Calculated properties

At the HSE06 ΔSCF on r2SCAN+rVV10 geometries level, a surface Hf atom (bonded to 5 O and F, and to Cl of the adsorbate; 3.4 Å below the adsorbate-free surface's top heavy atom) beside intact adsorbed SiCl4 on a-HfO$_{2}$ (6.7 F/nm²) (adsorption density 0.84 nm⁻²) (remark: its lab check passed, but had no case like this; one small patch, and a learned potential made the glass; the surface is metastable, as it has a lower form; at best metastable, as a reacted form is lower; less sure for a transition metal in a compound) shows a Hf 4f7/2 BE shift from the substrate signal of 0.73 eV.